First-principles data

Crystal	Case	Functional	Remark	Energy to move a solute from an interstitial site in bulk NiSi$_{2}$ to the NiSi$_{2}$ fracture surface (negative if bound) [eV]
interstitial C at the coincidence interface of Si-terminated NiSi2(111) with Ti-terminated TiN(111)	one solute atom per 0.88 nm², matched at 7:12 surface cells, rotated by 10.9°, TiN strained by -2.8% and -2.8%	r2SCAN	not checked against measurements; an idealized interface, with no sites tried inside the TiN; the conductor would break within itself first	-1.34